DFT results

At the HSE level, Cl on O's site in monoclinic ZrO2 in P21/c (charge +2, spin 1/2, on the O site with 3 Zr at a mean 2.09 Å, about C1 symmetry, nucleus: O with 3 Zr at 2.15 to 2.33 Å and 1 Cl at 2.40 Å, with the most spin) (remark: this charge is never the stable one) shows an a$_{iso}$(¹⁷O) of -47.2 MHz, a ¹⁷O anisotropic hfi parameter (A∥ − a)/2 of -114 MHz, a nuclear quadrupole coupling constant of ¹⁷O of -12.4 MHz, an asymmetry of the EFG tensor of 0.15, a net spin within the atom's Voronoi cell of 0.732 electrons and a l = 0 projected spin population in the atom's PAW sphere of 0.011 electrons. According to ωB97M-V//ωB97X-D3(BJ), the gas-phase dissociative ionization e⁻ + HfCp2Br → HfCpBr + Cp⁺ + 2 e⁻ (remark: not checked against measurements; a ground state's spin is unsure; spin-contaminated) has a thermochemical threshold E$_{th}$(0 K) of 12.88 eV. At the HISS level, Si replacing Ga, plus added H, near the interface of an amorphous Al$_2$O$_3$ layer on amorphous InGaZnO$_4$ (2.1 Å into the amorphous InGaZnO4 from interface 1) (remark: one site in one model; not checked against measurements) shows a passivation energy with respect to molecular H$_2$ for E$_F$ at midgap of amorphous InGaZnO$_4$ (exothermic < 0) of -2.68 eV. At the r2SCAN+rVV10 level, a free-standing (100) film of 6 cation layers cut from body-centred tetragonal (P42/mnm) ZnO (indexed on a 5.5 × 5.5 × 3.3 Å cell, bare) (remark: not checked against measurements) shows a γ$_{surf}$ (mean of both faces) of 0.92 J/m^2, an E$_{rel}$ (ref. bulk WZ, P63mc) of 248.2 meV per cation, an energy of the crystal that it was cut from relative to the bulk wurtzite (P63mc) phase of 76.7 meV per cation and an absolute vacuum-level difference between the two surfaces of 0.01 eV. According to r²SCAN, an ordered alloy with Ge on 1 of 8 Al sites in AlN in P63mc (wurtzite structure, neutral Al7GeN8 cell of symmetry P3m1, in tension along [0001], other stresses relaxed) (remark: run without spin, though a magnetic state lies lower at the highest stress) has a min. Ge-N distance at max. stress (neighbors defined at zero strain) of 1.94 Å, a d$_{max}$(Ge–N) at peak stress over pairs that are neighbors at zero strain of 2.94 Å, a min. Al-N distance at max. stress (neighbors defined at zero strain) of 1.82 Å and a d$_{max}$(Al–N) at peak stress over pairs that are neighbors at zero strain of 2.35 Å. At the r2SCAN+rVV10 level, an unsupported (001) nanosheet comprising 6 cationic layers of orthorhombic Pca21-HfO$_2$ (polar axis c, with 3 H2O taken up on each face and 1 × (H⁺ taken off on the positive face and H⁺ added on the negative face) per 26 Å² cell) (remark: not checked against measurements; some molecules are loosely bound and turn easily; sensitive to the arrangement of H; the k-mesh can miss a band edge) shows an E$_{ea}$ relative to the bulk conduction-band edge (positively polarised face) of 1.39 eV and an E$_{vac}$ − E$_{CBM}$(bulk) at the negative polar face of 0.27 eV. At the DLPNO-CCSD(T)/CBS//B3LYP-D4 plus ωB97M-V/SMD solvation with no outer waters level, the aqueous equilibrium [VF6]⁻ + F⁻ ⇌ [VF7]²⁻ (remark: the same calculation in ωB97M-V/SMD missed its lab check; the method's mean absolute error on like measurements is 9.5 log units) shows a log10 K$_{assoc}$ at T = 25 °C of -6.8. According to transition-state theory on HSE06-D3(BJ)//r2SCAN+rVV10, the reaction AsH2C(CH3)3(g) → AsHC(CH3)3* + H* (dissociative adsorption; AsHC(CH3)3 goes to the Si atom and H to the Ge atom) at the two atoms of one dimer (bare Si and bare Ge) on clean (001) surface of silicon with 2×1 periodicity (2.36 nm² cell) (remark: r2SCAN+rVV10 missed its lab check on barriers) has a base-10 logarithm of the rate constant (s⁻¹) at 400 °C, with the adsorbed state as the initial state of 7.0, a base-10 logarithm of the rate constant (s⁻¹) at 600 °C, with the adsorbed state as the initial state of 8.3, a base-10 logarithm of the rate constant (s⁻¹) at 800 °C, with the adsorbed state as the initial state of 9.1 and a base-10 logarithm of the rate constant (s⁻¹) at 1000 °C, with the adsorbed state as the initial state of 9.7. According to RPBE-D3//r2SCAN+rVV10, TiF$_4$ on the bare (101) surface of anatase TiO$_2$ (coverage 0.86 per nm², intact) (remark: not checked against measurements) has an adsorption energy, defined as E(adsorbate/surface) − E(surface) − E(free adsorbate) of -0.79 eV. According to HSE, F on As's site in zinc-blende GaAs in F-43m (with the pure elements as reservoirs) (remark: not checked against measurements) has a defect formation energy at mid-gap of -0.54 eV, a favoured charge state with the Fermi energy at the middle of the band gap of 0.00 e, a formation energy E$_f$ of the defect with charge +2 for a Fermi level at the top of the valence band of -1.63 eV and a formation energy E$_f$ of the defect with charge 0 for a Fermi level at the top of the valence band of -0.54 eV. At the DD-PBE0 on HSE06 geometries level, a missing Y atom in cubic yttrium(III) oxide (charge +2, spin 3/2, on the Y site with 6 O at a mean 2.28 Å, about C2 symmetry, nucleus: Y with 6 O at 2.20 to 2.40 Å, 2.4 Å from the atom with the most spin, mean of 2 alike) (remark: the state is in doubt; the ground state is unsure; the isotropic part lacks core polarization) shows an A$_{iso}$(⁸⁹Y) of 1.16 MHz and a ⁸⁹Y dipolar hyperfine coupling constant T (A∥ = A$_{iso}$ + 2T) of -0.21 MHz. At the PBEsol ΔSCF on r2SCAN+rVV10 geometries level, a surface Rh atom (bonded to 9 Rh, and to C of the adsorbate; 0.1 Å above the adsorbate-free surface's top heavy atom) beside reacted GaEt3 (split into C2H5Ga (on Rh) and 2 × C2H5 (on Rh)) on uncovered (111) face of rhodium (coverage 1.01 per nm²) (remark: its lab check passed, but had no case like this; other products may be lower) shows a Rh 3d5/2 BE (vs. E$_F$, one-point calibration to experiment) of 307.02 eV and a ΔBE(Rh 3d5/2) vs. the substrate peak of -0.20 eV. According to r2SCAN with HSE06 band edges, a Ru interstitial in LiNbO3-type lithium tantalate (remark: a lower state may be missing; a further charge may be stable) has a lowest stable charge state q of 0.00 e. At the GGA-PBEsol level, yttrium-doped Hf$_{0.5}$Zr$_{0.5}$O$_2$ in the polar Pca2_1 phase, Y on 12.5% of cation sites with compensating V_O on 3.12% of O sites (stress-free, one quasi-random Hf14Zr14Y4O62 cell, single domain, axis 1 the long one and 3 along the polarization as counted from fluorite) (remark: not checked against measurements; functionals disagree widely) shows a piezoelectric coefficient d$_{33}$ of -1.2 pm/V and a film piezoelectric modulus d33,f under substrate clamping, along c of -1.41 pm/V. According to r²SCAN, monoclinic (P21/c) HfO2 with N on 3.12% of the anion sites and compensating vacancies on 1.56% of the O sites (stress-free, Hf32O61N2 cell) (remark: not checked against measurements) has an energy relative to the polar orthorhombic Pca2_1 phase of -69.9 meV per formula unit. At the r2SCAN-D4//PBE0-D3(BJ) level, the gas-phase reaction YCp3(CO) → YCp3 + CO (remark: not checked against measurements) shows a BDE at 298 K of 57.9 kJ/mol.